{"compound": "TlBa₂TeO₆", "space_group": "R-3", "method": "DFT (r2SCAN)", "formation energy [eV/atom]": -2.0}
{"compound": "Ru2P", "space_group": "Pnma", "method": "DFT-PBE", "formation energy [eV/atom]": -0.4}
{"compound": "Zr₃Te₂S₂Cl₄", "space_group": "P2/m", "method": "HSEsol", "formation energy [eV/atom]": -1.6}
{"compound": "Sr₃Rh(CN)₃", "space_group": "P6₃/m", "method": "DFT (r2SCAN)", "formation energy [eV/atom]": -0.7}
{"compound": "KBCl₄", "space_group": "I-42m", "method": "DFT (r2SCAN)", "formation energy [eV/atom]": -1.5}
{"compound": "CsGeF3", "space_group": "R3m", "method": "DFT-PBE", "formation energy [eV/atom]": -2.5}
{"compound": "WOF4", "space_group": "P-1", "experiment": "WOF4 (C2/m): formation enthalpy -1394.4 kJ/mol (298.15 K)", "method": "r²SCAN+D4", "formation energy [eV/atom]": -2.8}
{"compound": "CuAl₂Si₂N₅", "space_group": "P2₁", "method": "DFT (r2SCAN)", "formation energy [eV/atom]": -1.2}
{"compound": "CuNiS6", "space_group": "P2/m", "method": "r²SCAN+rVV10", "formation energy [eV/atom]": -0.2}
{"compound": "YScGe₃", "space_group": "C222₁", "method": "DFT (r2SCAN)", "formation energy [eV/atom]": -0.7}
{"compound": "Ca3GdSb3", "space_group": "P213", "method": "DFT (r2SCAN)", "formation energy [eV/atom]": -1.3}
{"compound": "Na₂IrO₄", "space_group": "P-1", "method": "DFT (r2SCAN)", "formation energy [eV/atom]": -1.3}